underdense amorphous InGaZnO₄ of density 4.75 g/cm³, O atom (bonded to 2 In and 1 Ga; 3.77 Å from the defect) at an O vacancy holding one H (charge -1; as H on metal; the missing O was bonded to 2 In and 1 Zn; nearest metals Zn at 1.8 Å, In at 2.3 Å, In at 2.3 Å, Ga at 3.2 Å and Ga at 3.7 Å) / DFT-r2SCAN (remark: not checked against measurements; a learned potential made the glass; metals trap two of the electrons, and in HSE06 such forms are almost never as stable as charge +1; without the cell's charged background, about 0.2 eV higher per unit of positive charge; with the core hole its sign may differ) / initial-state ΔBE(O 1s) vs. the O mean in the defect-free film -0.09 eV / initial-state O 1s core-level shift (CLS) from the same atom's binding energy in the pristine structure -0.12 eV
amorphous indium zinc oxide with an atomic In:Zn ratio of 5:1, O atom (bonded to 4 In; 2.79 Å from the defect) at an O vacancy holding one H (charge +1; as H on metal; the missing O was bonded to 3 In and 1 Zn; nearest metals In at 2.0 Å, Zn at 2.5 Å, In at 2.6 Å, In at 2.8 Å and In at 3.0 Å) / DFT-r2SCAN (remark: not checked against measurements; a learned potential made the glass; without the cell's charged background, about 0.2 eV higher per unit of positive charge; with the core hole its sign may differ) / initial-state ΔBE(O 1s) vs. the O mean in the defect-free film 0.53 eV / initial-state O 1s core-level shift (CLS) from the same atom's binding energy in the pristine structure 0.32 eV
amorphous form of Ga₂O₃, O atom (bonded to 3 Ga; 3.63 Å from the defect) at an O vacancy holding two H (charge +2; as one H on metal and a hydroxyl; the missing O was bonded to 3 Ga; nearest metals Ga at 1.8 Å, Ga at 1.9 Å, Ga at 2.4 Å, Ga at 3.1 Å and Ga at 3.5 Å) / DFT-r2SCAN (remark: not checked against measurements; a learned potential made the glass; without the cell's charged background, about 0.2 eV higher per unit of positive charge; with the core hole its sign may differ) / initial-state ΔBE(O 1s) vs. the O mean in the defect-free film 0.54 eV / initial-state O 1s core-level shift (CLS) from the same atom's binding energy in the pristine structure 0.16 eV
amorphous indium zinc oxide with an atomic In:Zn ratio of 1:3, O atom (bonded to 4 Zn; 2.80 Å from the defect) at an O vacancy (charge 0; the missing O was bonded to 1 In and 3 Zn; nearest metals Zn at 1.7 Å, In at 1.9 Å, Zn at 2.1 Å, Zn at 2.4 Å and Zn at 3.2 Å) / DFT-r2SCAN (remark: not checked against measurements; a learned potential made the glass; it may ionize in a larger cell; with the core hole its sign may differ) / initial-state ΔBE(O 1s) vs. the O mean in the defect-free film -0.01 eV / initial-state O 1s core-level shift (CLS) from the same atom's binding energy in the pristine structure 0.18 eV
amorphous indium zinc oxide with an atomic In:Zn ratio of 2:1, O atom (bonded to 3 In and 1 Zn; 3.33 Å from the defect) at an O vacancy holding two H (charge 0; as two H on metals; the missing O was bonded to 2 In and 2 Zn; nearest metals In at 2.1 Å, Zn at 2.2 Å, Zn at 2.3 Å, In at 2.3 Å and Zn at 3.3 Å) / DFT-r2SCAN (remark: not checked against measurements; a learned potential made the glass; with the core hole its sign may differ) / initial-state ΔBE(O 1s) vs. the O mean in the defect-free film -0.01 eV / initial-state O 1s core-level shift (CLS) from the same atom's binding energy in the pristine structure 0.21 eV
non-crystalline In–Ga–Zn oxide with [In]:[Ga]:[Zn] = 2:1:1, O atom (neighbours Ga at 1.88 Å (which has 4 O), In at 2.12 Å (5 O), In at 2.27 Å (6 O), In at 2.51 Å (5 O); 2.84 Å from the defect) at an O vacancy holding one H (charge +1; as H on metal; the missing O was bonded to 3 In and 1 Ga; nearest metals In at 2.0 Å, Ga at 2.0 Å, In at 2.7 Å, In at 3.3 Å and Ga at 3.6 Å) / DFT-r2SCAN (remark: not checked against measurements; a learned potential made the glass; without the cell's charged background, about 0.2 eV higher per unit of positive charge; with the core hole its sign may differ) / initial-state ΔBE(O 1s) vs. the O mean in the defect-free film 0.65 eV / initial-state O 1s core-level shift (CLS) from the same atom's binding energy in the pristine structure 0.65 eV
non-crystalline In–Ga–Zn oxide with [In]:[Ga]:[Zn] = 1:3:2, O atom (bonded to 1 In, 2 Ga and 1 Zn; 2.91 Å from the defect) at interstitial H (charge -1; as H on metal; nearest metals Ga at 1.6 Å, Ga at 2.4 Å, Zn at 2.4 Å, Ga at 2.8 Å and Zn at 2.9 Å) / DFT-r2SCAN (remark: not checked against measurements; a learned potential made the glass; usually not the lowest form at this charge; includes a lasting rearrangement of the glass; without the cell's charged background, about 0.2 eV higher per unit of positive charge; with the core hole its sign may differ) / initial-state ΔBE(O 1s) vs. the O mean in the defect-free film 0.36 eV / initial-state O 1s core-level shift (CLS) from the same atom's binding energy in the pristine structure -0.03 eV
non-crystalline In–Ga–Zn oxide with [In]:[Ga]:[Zn] = 3:2:1, O atom (bonded to 3 In and 1 Ga; 3.49 Å from the defect) at interstitial H (charge +1; as a hydroxyl; nearest metals In at 2.4 Å, In at 2.6 Å, Ga at 2.6 Å, Ga at 2.6 Å and Zn at 2.7 Å) / DFT-r2SCAN (remark: not checked against measurements; a learned potential made the glass; without the cell's charged background, about 0.2 eV higher per unit of positive charge; with the core hole its sign may differ) / initial-state ΔBE(O 1s) vs. the O mean in the defect-free film 0.07 eV / initial-state O 1s core-level shift (CLS) from the same atom's binding energy in the pristine structure 0.04 eV
non-crystalline In–Ga–Zn oxide with [In]:[Ga]:[Zn] = 3:1:2, O atom (bonded to 1 In, 1 Ga and 1 Zn; to 2 In, 1 Ga and 1 Zn without the defect; 2.81 Å from the defect) at an O vacancy (charge 0; the missing O was bonded to 1 In, 2 Ga and 1 Zn; nearest metals In at 1.7 Å, Ga at 2.0 Å, Zn at 2.1 Å, Ga at 2.2 Å and In at 3.7 Å) / DFT-r2SCAN (remark: not checked against measurements; a learned potential made the glass; it may ionize in a larger cell; with the core hole its sign may differ) / initial-state ΔBE(O 1s) vs. the O mean in the defect-free film -0.02 eV / initial-state O 1s core-level shift (CLS) from the same atom's binding energy in the pristine structure -0.23 eV
amorphous Ga-Zn oxide (Ga:Zn = 1:1), O atom (bonded to 2 Ga and 1 Zn; 3.44 Å from the defect) at an O vacancy (charge 0; the missing O was bonded to 1 Ga and 2 Zn; nearest metals Ga at 1.4 Å, Zn at 1.6 Å, Zn at 2.2 Å, Ga at 3.1 Å and Ga at 3.5 Å) / DFT-r2SCAN (remark: not checked against measurements; a learned potential made the glass; with the core hole its sign may differ) / initial-state ΔBE(O 1s) vs. the O mean in the defect-free film -0.49 eV / initial-state O 1s core-level shift (CLS) from the same atom's binding energy in the pristine structure -0.11 eV
non-crystalline In–Ga–Zn oxide with [In]:[Ga]:[Zn] = 1:2:1, O atom (bonded to 2 Ga and 1 Zn; 3.81 Å from the defect) at an O vacancy holding two H (charge 0; as two H on metals; the missing O was bonded to 3 In; nearest metals In at 2.1 Å, In at 2.1 Å, In at 2.1 Å, Ga at 3.2 Å and Zn at 3.7 Å) / DFT-r2SCAN (remark: not checked against measurements; a learned potential made the glass; with the core hole its sign may differ) / initial-state ΔBE(O 1s) vs. the O mean in the defect-free film 0.26 eV / initial-state O 1s core-level shift (CLS) from the same atom's binding energy in the pristine structure -0.08 eV
non-crystalline In–Ga–Zn oxide with [In]:[Ga]:[Zn] = 4:2:3, O atom (bonded to 4 In; 2.66 Å from the defect) at interstitial H (charge -1; as H on metal; nearest metals Zn at 1.6 Å, In at 1.9 Å, In at 2.4 Å, In at 3.1 Å and In at 3.2 Å) / DFT-r2SCAN (remark: not checked against measurements; a learned potential made the glass; usually not the lowest form at this charge; includes a lasting rearrangement of the glass; without the cell's charged background, about 0.2 eV higher per unit of positive charge; with the core hole its sign may differ) / initial-state ΔBE(O 1s) vs. the O mean in the defect-free film -0.16 eV / initial-state O 1s core-level shift (CLS) from the same atom's binding energy in the pristine structure 0.01 eV